zircon (ZrSiO4), aluminum–nitrogen defect pair (Al_Si–N_O), charge +3, spin 1/2, about C1 symmetry, nucleus: N with 1 O at 1.16 Å, part of the defect and with the most spin
functional: hybrid DFT (HSE06)
net p-electron spin within the atom's projector augmented-wave sphere: 0.496 electrons

3C-SiC, silver dopant on a silicon site, 3C polytype, charge 0, spin 3/2, about Td symmetry, nucleus: C with 4 Si at 1.88 to 1.89 Å, 4.78 Å from the atom with the most spin, mean of 12 alike
functional: PBEsol on HSE06 geometries
isotropic ¹³C hyperfine coupling constant: 4.65 MHz
dipolar ¹³C hyperfine coupling constant T (A∥ = a_iso + 2T): 1.51 MHz
spin density integrated over the atom's Voronoi cell: 0.041 electrons

product complex of the gas-phase ligand exchange Ir(hfac)(CO)2 + Zn(C2H5)2 → Ir(C2H5)(CO)2 + Zn(C2H5)(hfac), singlet; hfac: hexafluoroacetylacetonate
functional: PW6B95-D3(BJ)//ωB97X-D3(BJ)
remark: not checked against measurements
enthalpy at 298 K with respect to the infinitely separated reactants: -57.3 kJ/mol

model 2 of the amorphous SiO2/amorphous InGaZnO4 heterostructure, Zn atom (bonded to 4 O at 1.84 to 2.13 Å; 5.4 Å from the defect's centre; 1.7 Å into the amorphous InGaZnO4 from the interface) at an O vacancy with added H (charge +3; 0.3 Å into the amorphous InGaZnO4 from the interface) in a stack
functional: PBEsol ΔSCF on HSE06 geometries
remark: atoms' shifts narrowly missed their lab check; one small model of the interface; includes a wider rearrangement of the stack; atoms move off their sites; the passivant doesn't stay bonded at the defect
Zn 2p binding energy shift relative to the average inside the defect-free amorphous InGaZnO4: 1.02 eV
initial-state part of ΔEB(Zn 2p) w.r.t. the mean EB of interior sites in amorphous InGaZnO4 with the defect absent: 1.17 eV
Zn 2p final-state shift, referenced to the mean peak position in the interior of the pristine amorphous InGaZnO4: -0.15 eV

gaseous Ti(SiH3)(NMe2)3, name: tris(dimethylamido)(silyl)titanium
functional: ωB97M-V without VV10//ωB97X-D3(BJ)
remark: not checked against measurements
α_iso (static, electronic): 27.2 Å^3

hydroxylated h-La2O3(0001) (10.0 OH nm⁻²), band of the O-H stretch of OH bonded to three La (7 modes per cell), simulation cell of 1.2 nm²
functional: DFT-PBEsol
remark: such values missed their lab check in r2SCAN+rVV10; one of several forms of this termination
intensity-weighted average harmonic wavenumber: 3691 cm⁻¹

P42/nmc-phase ZrO2 whose cation sites are 6.25% Ta and whose anion sites are 3.12% N, fully relaxed, single Zr30Ta2O62N2 SQS
functional: HSE06 on r2SCAN+rVV10 geometries
remark: the same calculation in r2SCAN+rVV10 missed its lab check
relative energy (polar Pca2_1 phase = 0): 32.3 meV per formula unit

clean platinum (111) surface, ordered monolayer of the phosphonic acid C11H25O3P (R-PO(OH)2 → RPO3H* + ½ H2, R = undecyl), coverage 4.28 molecules nm⁻², 2 per surface cell
functional: rev-vdW-DF2
remark: this kind of calculation missed its lab check; such tilts were far too large
mean chain tilt from the substrate normal: 39.5 deg

W(CH3)Cl5* → WCl5* + CH3* on W(110)
functional: harmonic transition-state theory on RPBE//rev-vdW-DF2
remark: the path may rise further; the barrier may be far too high, as the path may not begin at the reactant's lowest pose; only an estimate, as no saddle converged
log₁₀ of the forward rate constant kf (s⁻¹) at 200 °C: 13.0
log₁₀ of the forward rate constant kf (s⁻¹) at 300 °C: 13.1
log₁₀ of the forward rate constant kf (s⁻¹) at 400 °C: 13.1
log10 of the reverse rate coefficient in s⁻¹ per surface site at 300 °C, for unit coverages of the reacting species: -13.5

F-terminated m-HfO2(-111) (18.3 F nm⁻²), surface Hf atom (bonded to 3 O and 4 F, and to P of the adsorbate; 2.1 Å below the adsorbate-free surface's top heavy atom) beside intact adsorbed PH3, at a coverage of 0.76/nm²
functional: HSE06 ΔSCF on r2SCAN+rVV10 geometries
remark: its lab check passed, but had no case like this; the surface is metastable, as it has a lower form; a bond of the surface opens; less sure for a transition metal in a compound
binding energy offset of the hafnium 4f7/2 photoemission peak from the substrate's own peak: 0.91 eV

InGaZnO4 glass, reaction Ga-O + H2O → Ga-OH + H-O of one molecule with one Ga-O bond, representative Ga–O bond of 1.87 Å, attacked Ga 5-coordinated by O, leaving O bonded to 1 Ga, 2 Zn and 1 In at 103°, 106° and 131° to the bond
functional: rev-vdW-DF2 on r2SCAN+rVV10 geometries
remark: not checked against measurements; a learned potential made the glass; other bonds change too; the search is unsure in glasses with a metal
relative energy ΔE of the reactant complex (free gas + empty glass = 0): -0.01 eV

Mo(CO)5(thf) → Mo(CO)5 + thf in the gas phase, thf: tetrahydrofuran
functional: B2GP-PLYP-D3(BJ)//ωB97X-D3(BJ)
remark: not checked against measurements
bond dissociation energy at 0 K: 1.25 eV

NbSi2 [P6_222, no. 180], rhenium diffusing interstitially
functional: DFT (r2SCAN)
remark: not checked against measurements
migration barrier in all three dimensions: 1.42 eV
solution energy at the highest saddle point, relative to bulk Re: 5.28 eV

clean (111) surface of Cu2O, surface O atom (bonded to 3 Cu, and to Si of the adsorbate; level with the adsorbate-free surface's top heavy atom) beside reacted SiHCl3 (split into Cl2HSi (on Cu and O) and Cl (on Cu)), at a coverage of 0.81/nm²
functional: r2SCAN on r2SCAN+rVV10 geometries
remark: another termination may be more stable; the surface is metastable, as it has a lower form; includes a rearrangement of the slab; other products may be lower
Q_Bader of O (ground state): -1.43 e
Bader charge of O with the core hole (hole charge included): -0.90 e

transition state for the insertion reaction SiH(CH3)3 + SiCl2 → CH3Si(CH3)2SiHCl2 in the gas phase, singlet pathway
functional: ωB97X-D3(BJ)
breaking silicon–hydrogen bond distance: 1.82 angstrom
Mayer bond index of the breaking Si···H bond: 0.33
Si···Si distance (forming bond): 2.39 angstrom
Mayer bond order for the newly forming silicon–silicon bond: 0.71
Si···H separation in the nascent bond: 1.63 angstrom
Mayer's bond order for the nascent silicon-hydrogen bond: 0.59

the reaction SiH3Cl* → SiH3* + Cl* on Ni/Si-terminated NiSi(111) precovered with 1.9 (EtCp) per nm², 1.54 nm² cell
functional: RPBE//rev-vdW-DF2
remark: the clean surface was searched harder than the layer; it binds differently on the clean surface; the clean surface's cell may differ in width
transition-state destabilization relative to the clean surface, both energies referenced to the gas (positive = less stable): -0.33 eV

perovskite CaTiO3 with 6 Sr for Ca and 6 Hf for Ti in 8 formula units, one quasi-random cell, stress-free, space group P1, pseudocubic axes a ≤ b ≤ c
functional: DFT (LDA)
remark: not checked against measurements
cell length a: 3.959 angstrom
lattice constant b: 3.968 angstrom
c: 3.998 angstrom
unit-cell volume per formula unit (V/Z): 62.81 Å^3

reaction Al(CH3)* → Al* + CH3* on Al-terminated Al3Ta(110) precovered with 17.2 Al per nm², A = 1.4 nm²
functional: harmonic transition-state theory on r2SCAN+rVV10//rev-vdW-DF2
remark: the same calculation in rev-vdW-DF2 missed its lab check on clean surfaces' barriers; the surface itself rearranges; the saddle has no imaginary mode on a rigid slab
log10 of the reverse rate coefficient in s⁻¹ per surface site at 300 °C, for unit coverages of the reacting species: 12.1

amorphous Ga-Zn-O with Ga:Zn = 1:5, O atom (neighbours Ga at 1.87 Å (which has 4 O), Zn at 1.96 Å (4 O), Zn at 2.02 Å (3 O), Zn at 2.26 Å (4 O); 2.62 Å from the defect) at an O vacancy (charge 0; the missing O was bonded to 1 Ga and 2 Zn; nearest metals Ga at 1.5 Å, Zn at 1.5 Å, Zn at 1.8 Å, Ga at 3.1 Å and Zn at 3.2 Å)
functional: r2SCAN ΔSCF
remark: not checked against measurements; a learned potential made the glass
O 1s binding energy relative to the average for oxygen in the defect-free film: 0.12 eV

gaseous CClBr3, name: tribromochloromethane
functional: binary-encounter-Bethe (BEB) theory on G0W0 levels//ωB97X-D3(BJ)
remark: not checked against measurements
peak position of the electron-impact ionization cross section: 64 eV

amorphous In-Ga-Zn oxide (In:Ga:Zn = 1:3:6), O atom (bonded to 1 In, 1 Ga and 2 Zn; 2.39 Å from the defect) at an O vacancy with one H 2.4 Å away (charge -1; as H on metal; the missing O was bonded to 2 In, 1 Ga and 1 Zn; the metals nearest to the vacant site are In at 1.7 Å, Ga at 1.9 Å, Zn at 2.3 Å, In at 2.6 Å and Zn at 3.4 Å)
functional: DFT (r2SCAN)
remark: such values missed their lab check; a learned potential made the glass; it may ionize in a larger cell; metals trap two of the electrons, and in HSE06 such forms are almost never as stable as charge +1; the sign means little, as η is near 1
¹⁷O quadrupole coupling constant (C_Q): 1.17 MHz
electric-field-gradient (EFG) asymmetry η: 0.97

amorphous Ga-Zn-O with Ga:Zn = 1:2, O atom (bonded to 1 Ga and 2 Zn at 1.83 to 1.85 Å), pristine structure from quench run 7
functional: LAK on r2SCAN geometries
remark: such values missed their lab check; a learned potential made the glass
¹⁷O quadrupole coupling constant (C_Q): 5.03 MHz

Al [Fm-3m], In on Al's site at the 1/2⟨110⟩ 60° dislocation, Burgers vector 1/2⟨110⟩, line along ⟨110⟩, glide plane (111), one defect per 8.5 Å of line
functional: DFT-PBEsol
In nearest-neighbour distance in bulk: 2.89 angstrom
Löwdin partial charge of In in bulk material: -0.09 e

the aqueous cleavage of the Si-O bond of Si(OH)2-O in the ring Si(OH)2O(SiH2O)4 (a cluster model of SiO2) by two HF, 3 further explicit waters, etchant at 1 mol/L, its parts already together, associative path
functional: ωB97M-V/C-PCM//B3LYP-D4
remark: this method missed its lab check; in ωB97M-V/SMD it lies below a neighboring minimum, so is no barrier from that side; a structure keeps a stray imaginary mode
relative Gibbs energy of TS3 (Si-O scission, 25 °C, separated reactants = 0): 38.9 kJ/mol